DFT results

compound & space group & method & remark & result \\
\hline
Mg2Pd8Pt3 & P-1 & r2SCAN meta-GGA & - & formation enthalpy -0.3 eV atom⁻¹ \\
tetragonal NPdRhSr2 & #123 & r2SCAN meta-GGA & metallic, and in good metals electrons carry most of the heat & B/G 2.10; longitudinal speed of sound 4.46 km s⁻¹; S-wave velocity V$_{S}$ 2.41 km s⁻¹; mean acoustic wave velocity 2.69 km s⁻¹; Debye temperature T$_{D}$ 287 K; amorphous limit of the lattice thermal conductivity 0.67 W/mK \\
Sr2PdSn3 & Cm & r2SCAN meta-GGA & - & minimum palladium–tin bond distance d$_{min}$ 2.70 Å; minimum strontium–palladium bond distance d$_{min}$ 3.32 Å; minimum strontium–tin bond distance d$_{min}$ 3.36 Å \\
CuTcBr6 & C2/m & r2SCAN+rVV10 & - & minimum copper–bromine bond distance d$_{min}$ 2.44 Å; minimum technetium–bromine bond distance d$_{min}$ 2.47 Å \\